First-principles data

At the r2SCAN+rVV10 level, CdKCs2Cl5 [#25] shows a magnetic moment of 0.00 μB/atom. According to r2SCAN+U, Co2O3 (cobalt(III) oxide) [#12] has a calculated least direct gap of 1.39 eV. At the r2SCAN+rVV10 level, Ba2Fe2O5 (dibarium ferrite) [#139] shows a formation energy of -2.32 eV/atom. At the DFT (r2SCAN) level, CaTi2O4 [I4122] (remark: the magnetic order is undecided) shows a largest atomic moment of 0.59 μB and a magnetisation of 0.00 T. According to r2SCAN+U+rVV10, WRbCl4 [#123] has a formation energy of -1.33 eV/atom. At the DFT (r2SCAN) level, GdOs2CP [Cmcm] shows a largest atomic moment of 6.97 μB, a magnetisation of 0.00 T, a size of the spin polarisation at Fermi level of 0.0 % and a lead of parallel spins over the best other order of -7 meV per magnetic atom. At the DFT (r2SCAN) level, Ga2ZnPt4Ge [#1] shows a density of 14.73 g/cm³, an energy above competing phases of 74 meV/atom, a cohesive energy of 4.79 eV/atom and a states at Fermi level of 0.196 per eV per atom. At the learned potential, on a structure that it relaxed and DFT didn't level, the (111) surface plane of LiNiO2 (lithium nickel oxide) [#14] shows an adsorption energy of O by a learned potential, which relaxed the structure of 3.48 eV, an adsorption energy of OH by a learned potential, which relaxed the structure of 1.39 eV and an adsorption energy of OOH by a learned potential, which relaxed the structure of 4.59 eV. At the DFT (r2SCAN) level, CsSnBr3 (cesium tin bromide) [#161] shows a formation energy of -1.36 eV/atom. At the DFT-PBE level, GdRbSe2 [#166] shows a calculated band gap of 1.51 eV. At the DFT-PBE level, CrCl2 (chromium(II) chloride) [#139] shows a magnetic moment of 0.00 μB/atom. At the r2SCAN+U level, LiVMoCl6 [P312] shows a magnetic moment of 0.00 μB/atom. At the r2SCAN+U level, AgMnP2O8 [#12] shows a calculated band gap of 0.44 eV. At the DFT (r2SCAN) level, CsGaO2 [Fd-3m] shows a density of 5.24 g/cm³ and a cohesive energy of 4.26 eV/atom. At the r2SCAN+U level, LiWF6 [P-1] shows a density of 4.92 g/cm³ and an energy above competing phases of -28 meV/atom. At the r2SCAN+rVV10 level, MnBaSiTe4 [#82] shows a calculated least direct gap of 0.66 eV.